DFT results

When Sc5RhPd2 [Pbam] is calculated with r2SCAN meta-GGA, the wavelength of the reflectance dip is 420 nm and the reflectivity at the dip is 40 %.
When Na2Zn2O3 [P21/c] is calculated with r2SCAN meta-GGA, the splitting of the top two valence bands is 0.09 eV.
We ran r2SCAN meta-GGA on Ta2V3Cr [R-3m] and found that its imaginary part of the dielectric constant due to interband transitions at 3 eV is 18 and its imaginary part of the dielectric constant due to interband transitions at 5 eV is 14.
When Ir-193 Mossbauer data on VRhIrPt [Pmmm] is calculated with r2SCAN meta-GGA, the δ(Ir) relative to metallic Ir is 0.62 mm/s.
We ran r2SCAN meta-GGA on Ba4LaZr3O12 [Im-3m] and found that its Ba 5d contribution to N(EF) in states per eV per Ba atom is 0.011, its La 5d contribution to N(EF) in states per eV per La atom is 0.015, its La 4f contribution to N(EF) in states per eV per La atom is 0.055, its Zr 4d contribution to N(EF) in states per eV per Zr atom is 0.006 and its O 2p contribution to N(EF) in states per eV per O atom is 0.34.
When Ca2AmNbO6 [Pc] is calculated with HSE06 hybrid DFT, the calculated Eg is 3.19 eV.
We ran r2SCAN meta-GGA on LaCuSnSe2S [Cmcm] and found that its calculated density is 5.73 g/cm^3.
When Ca2TiIr3Ge4 [P-4m2] is calculated with r2SCAN meta-GGA, the ρλ along the worst axis is 44.5 ×10⁻¹⁶ Ω m².